Simulation summary

Task: estimate the rev-vdW-DF2 result for the band of the Si-O stretch of OH bonded to Si (mixed with the motion of the slab's own bonds; the higher in wavenumber of 2 such; 2 modes per cell) at the reacting site after the step O-H* + Mo(NtBu)2(NMe2)2 → O-Mo(NtBu)2(NMe2)* + HNMe2 on α-cristobalite SiO2(101) with 4.9 single silanols per nm² (1.6 nm² cell) (remark: not checked against measurements; the product may have lower forms).
Answer: infrared intensity (per cell, field normal to the surface) 66 km/mol

Task: estimate the DFT-PBEsol result for the band of the Hf-N stretch of N bonded to two C and Hf (mixed with the rock of CH3 bonded to C; 2 modes per cell) at the reacting site after the step Si-H* + Hf(NEtMe)4 → Si-Hf(NEtMe)3* + HNEtMe on Si(111) with a full monolayer of H in on-top sites (1.2 nm² per periodic cell) (remark: not checked against measurements; the product may have lower forms; rough, from few k-points).
Answer: infrared intensity (per cell, summed over both in-plane directions) 79 km/mol

Q: What does DFT-PBEsol give for the band of the twist of NH2 bonded to Hf and Si (the higher in wavenumber of 2 such; one mode per cell) at the reacting site after the step N-H* + N-HfCl3* → (N)2HfCl2* + HCl (earlier: HfCl4 binds at N-H and loses Cl as HCl) on (0001)-oriented β-Si3N4 with 6.0 NH2 and 6.0 NH surface species per nm² (1.5 nm² per periodic cell) (remark: not checked against measurements; another conformer than in r2SCAN+rVV10; the product may have lower forms)?
A: The infrared intensity (per cell, field normal to the surface) is 10 km/mol.